DFT results

ordered SnS0.75Te0.25 in R-3m by r²SCAN+rVV10 (remark: doubtful: it includes the strain energy of another functional's geometry) => E_f -0.42 eV per atom